DFT results

compound, symmetry, case, experiment, method, remark, result
amorphous Si3N4 with 4.3 NH2 and 4.3 NH per nm², -, "Cl atom (bonded to Si; Cl-Si 2.04 Å; one of 4 alike) of intact adsorbed Si2Cl6, coverage 0.86 per nm²", -, PBEsol ΔSCF on r2SCAN+rVV10 geometries, "its lab check passed, but had no case like this; one small patch, and a learned potential made the glass; the surface is metastable, as it has a lower form", "core-level Cl 2p3/2 binding energy (from the vacuum level of the adsorbate-free surface, calibrated to one measured line) 203.76 eV"
isolated neutral K–Bi atom pair, -, "lowest electronic state found, spin-unrestricted", -, scalar-relativistic r2SCAN, -, net number of unpaired spins (0.3 Å apart) 2; net number of unpaired spins (0.35 Å apart) 2; net number of unpaired spins (0.4 Å apart) 2; net number of unpaired spins (0.45 Å apart) 2; net number of unpaired spins (0.5 Å apart) 2; net number of unpaired spins (0.6 Å apart) 2
amorphous InGaZnO4 cooled from the melt at 3 K/ps, -, "O atom (bonded to 2 In and 2 Zn; 3.19 Å from the defect) at an O vacancy (charge 0; the missing O was bonded to 2 In, 1 Ga and 1 Zn; nearest metals Ga at 1.5 Å, Zn at 1.8 Å, In at 2.0 Å, In at 2.5 Å and Zn at 3.3 Å)", -, LAK on r2SCAN geometries, such values missed their lab check; a learned potential made the glass, quadrupole coupling C_Q of ¹⁷O -1.71 MHz
corundum (alumina), -, -, "formation enthalpy = -1669.8 kJ/mol (α (corundum), 298 K)", optB88-vdW//rev-vdW-DF2, not checked against measurements, formation energy -3.3 eV/atom
adsorbate-free Mo(110), -, "C atom (bonded to O and Ru, and to 2 Mo of the surface) of intact adsorbed RuCpEt(CO)2, coverage 0.89 per nm²", -, r2SCAN ΔSCF on r2SCAN+rVV10 geometries, not checked against measurements, "core-level C 1s binding-energy shift (relative to C bonded to O and Ru in gaseous RuCpEt(CO)2, after adding the adsorbate-free surface's work function) -3.37 eV; initial-state part of the C 1s shift (relative to C bonded to O and Ru in gaseous RuCpEt(CO)2, after adding the adsorbate-free surface's work function) -0.02 eV; final-state (screening) part of the C 1s shift (relative to C bonded to O and Ru in gaseous RuCpEt(CO)2, after adding the adsorbate-free surface's work function) -3.35 eV"
titanium trialuminide, "I4/mmm, tetragonal", "boron interstitial defect, most stable site, B taken from α-rhombohedral B", -, r2SCAN+rVV10 on rescaled r2SCAN geometries, not checked against measurements, solution energy (without zero-point energy) 0.93 eV
gas-phase ion-pair formation e⁻ + SiF3(NMe2) → SiF3⁻ + NMe2⁺ + e⁻, -, -, -, r2SCAN-D4//ωB97X-D3(BJ), "not checked against measurements; a ground state's spin is unsure; the ion is taken intact, though it has a lower isomer", thermochemical threshold energy at 0 K 10.62 eV
titanium disilicide, "Fddd, orthorhombic", "(110) cleavage, C54 structure, axes b < a < c, cut between atomic planes 0.72 Å apart, with Si outermost on both sides", -, r2SCAN meta-GGA, r2SCAN probably overstates the clean faces' magnetism, traction (at a rigid opening of 0.15 Å) 14.6 GPa; traction (at a rigid opening of 0.3 Å) 23.6 GPa; traction (at a rigid opening of 0.45 Å) 28.6 GPa; traction (at a rigid opening of 0.6 Å) 30.7 GPa; traction (at a rigid opening of 0.68 Å) 30.9 GPa; traction (at a rigid opening of 0.8 Å) 30.5 GPa
BN, F-43m, "Sb on B's site at the coherent twin boundary on (111), a rotation twin, charge 0", -, r2SCAN meta-GGA, not checked against measurements, "segregation energy (on the site nearest the fault plane, negative if bound) -0.054 eV; segregation energy (on the lowest site near the fault, negative if bound) -0.417 eV; change in the fault energy per 1% of sites (estimated for a dilute random solution) -1.8 mJ/m²"
the reaction SiCl2N(C(CH3)(NCH3))(CH3)* → SiClN(C(CH3)(NCH3))(CH3)* + Cl* on Sc/Si-terminated ScSi(010) (axes c < a < b), -, -, -, rev-vdW-DF2, -, Si-Cl distance in the transition state (breaking bond) 2.70 Å; magnitude of the transition state's imaginary frequency (rigid slab) 89 cm-1; net Bader charge on the adsorbate in the transition state -1.29 e; zero-point correction to the forward barrier -0.01 eV
product complex of the gas-phase ligand exchange Cu(acac)2 + SiH2Cl2 → Cu(acac)Cl + SiH2ClOC(CH3)(CHC(CH3)(O)), -, doublet; acac: acetylacetonate, -, ωB97M-V//ωB97X-D3(BJ), not checked against measurements, enthalpy at 298 K relative to the separated reactants -32.0 kJ/mol
the first transition state in the aqueous cleavage of the Hf-O bond of Hf(OH)3-OHf(OH)3 (a cluster model of HfO2) by acetic acid, -, "3 further explicit waters, etchant at 1 mol/L, a path on which the metal first binds the new group; at this point: Hf-O forms", -, B3LYP-D4/C-PCM, -, Hf-O distance (bond to the leaving group) 2.180 Å; magnitude of the imaginary frequency 63 cm-1; Hf-O distance (forming bond) 3.327 Å; angle between the forming bond and the bond to the leaving group 73 degrees